{"compound": "HCl-modified H:Si0.5Ge0.5(100)-(2×1) (0.8 added HCl/nm², originally one H per dimer atom)", "system": "recoil ejection of SiH2 from the surface, recoil: 6.202 eV to whole SiH2, direction: outward normal, Si-Si bonds to surface: 2, depth of group's Si below highest atom: 1.84 Å, cell: 1.22 nm², temperature: 0 K, one trajectory", "method": "r²SCAN molecular dynamics", "force on SiH2 at 8.61 fs (positive back toward the surface) [eV/Å]": 2.97, "force on SiH2 at 18.56 fs (positive back toward the surface) [eV/Å]": 3.61, "force on SiH2 at 29.89 fs (positive back toward the surface) [eV/Å]": 3.28, "force on SiH2 at 48.21 fs (positive back toward the surface) [eV/Å]": 1.46, "force on SiH2 at 79.01 fs (positive back toward the surface) [eV/Å]": 0.18, "force on SiH2 at 114.21 fs (positive back toward the surface) [eV/Å]": 0.1}
{"compound": "Si(100)-(2×1):H surface (initially one H per dimer atom) with HCl added at a coverage of 0.8 nm⁻²", "system": "recoil ejection of SiH2 from the surface, recoil: 6.438 eV to whole SiH2, direction: outward normal, Si-Si bonds to surface: 2, depth of group's Si below highest atom: 1.78 Å, cell: 1.18 nm², temperature: 0 K, one trajectory", "method": "r²SCAN molecular dynamics", "force on SiH2 at 220.36 fs (positive back toward the surface) [eV/Å]": 0.02}